| Crystal | Symmetry | Method | Result |
|---|---|---|---|
| Hf2BSe | P63/mmc | SCAN | density of states N(E) averaged over approximately E_F ± 0.2 eV 0.382 states/eV per atom |
| monoclinic Ba2LaSbO6 | C2/m | r²SCAN+D3(BJ)-ATM | conduction-band effective mass 0.62 m₀ |